First-principles data

Compound  Symmetry  System  Functional  ΔEf [eV]
Zn2SeTe  P-4m2  neutral Te-on-Se antisite, 32-atom cell, from the pure elements  DFT (PBEsol)  0.49
CdHgSeTe  P3m1  neutral Se vacancy, 36-atom cell, from the pure elements  PET-OMat-S+D3(BJ) (machine-learned potential)  1.64
Ge7Si3  Cm  neutral missing Ge atom (site 1 of 7), 30-atom host supercell, Ge-rich regime  PET-OMat-S (machine-learned potential)  2.33
NiS  P-3m1  neutral N interstitial, 36-atom cell, Ni-rich  DFT (PBE)  2.35